[DFT (PBEsol)] Ca2AgGaN (#11), (0 1 0) surface plane, film thickness 7.2 Å: E_surf = 1.01 J/m²
[HSE06 hybrid DFT] La6Co2N (#12), (1 1 0) surface plane, film thickness 11.2 Å (remark: doubtful: it includes the strain energy of another functional's geometry): E_surf = 0.63 J/m²